Calculated properties

Formula	System	Theory	Remark	Adsorption energy (negative if bound) [eV]
Mo(CO)6 adsorbed on Si-CH3-terminated a-SiO2 (4.1 Si-CH3 nm⁻²)	coverage 0.69 × 10¹⁴ cm⁻², molecular state	r²SCAN+rVV10	not checked against measurements; one small patch, and a learned potential made the glass	-0.55
AlCl3 on Si(111) terminated by one OH group per surface Si atom	coverage 0.87 × 10¹⁴ cm⁻², molecular state	RPBE-D3//r²SCAN+rVV10	not checked against measurements; an idealized termination; counts from the monomer, though the vapour can be largely dimers	-1.55